Computed values

Crystal, Symmetry, Method, Energy of formation [eV per atom]
Ir-Zn-Al compound Ir16ZnAl15, Fm-3m, r2SCAN, -1.01
Cs-Y-Au compound CsY2Au7, R-3m, r2SCAN, -0.43
FePd3Cd, Cmmm, r2SCAN, -0.27
Ca1 S2 Sb2 Sc2 Sr1, I4/mmm, r2SCAN, -1.62
Cs4Rb2MgV2PoO8, I-4, r2SCAN, -2.21
AgCuSb2S4, C2/c, r2SCAN+D4, -0.27
WMoO6, Pmn21, r2SCAN+U+rVV10, -1.99
F2 Hf2 O6 W1, Cmm2, r2SCAN, -3.29